[DFT-PBEsol] HfNiSi4Ti2 (space group Pm, #6): formation energy = -0.63 eV/atom
[DFT-r2SCAN] HgZnSe2 (space group P3m1): formation energy = -0.51 eV/atom
[DFT-PBE] PbS3Ti (space group Amm2, #38): formation energy = -0.84 eV/atom
[DFT (LDA)] LaYSc2O6 (space group P-3m1) (remark: doubtful: it includes the strain energy of another functional's geometry): formation energy = -3.79 eV/atom
[DFT-r2SCAN] CsMnH3 (space group Pm-3m): formation energy = -0.08 eV/atom
[SevenNet-l3i5 (machine-learned potential)] AlCd6SnZr10 (space group P-31m, #162): formation energy = -0.14 eV/atom
[optB88-vdW] Se3TeW2 (space group Imm2, #44) (remark: doubtful: it includes the strain energy of another functional's geometry): formation energy = -0.37 eV/atom
[DFT-PBEsol] FeLiS2 (space group C2/m, #12) (remark: not the ground state): formation energy = -0.76 eV/atom
[PET-OMat-S+D3(BJ) (machine-learned potential)] Pt2S3Se3Sn (space group P3m1, #156) (remark: doubtful: it relaxed to a cell whose proportions differ from the given one's by over 8%): formation energy = -0.41 eV/atom
[DFT-PBE] O6Pb2RuTi (space group Fm-3m, #225): formation energy = -1.61 eV/atom
[DFT-PBE] Ge2Sn (space group P3m1, #156): formation energy = 0.04 eV/atom
[PET-OMat-S (machine-learned potential)] C5Ge3Si5Sn3 (space group R3m, #160): formation energy = 0.47 eV/atom
[DFT-r2SCAN] GeO8PbSi2 (space group C2, #5): formation energy = -2.10 eV/atom
[PET-MAD-S 1.6 (machine-learned potential)] AlGaN2 (space group Cm, #8): formation energy = -1.16 eV/atom
[DFT-PBEsol] CrNiTe2 (space group P-3m1, #164): formation energy = -0.10 eV/atom
[DFT-PBEsol] CoMo3 (space group Pm-3n, #223): formation energy = 0.06 eV/atom